WRuIr2O8 in Cmm2, No. 35, v_O^0 center (site 2 of 4), 24-atom supercell
functional: r²SCAN+rVV10
density of states within about 0.4 eV of the Fermi energy: 0.436 states/eV per atom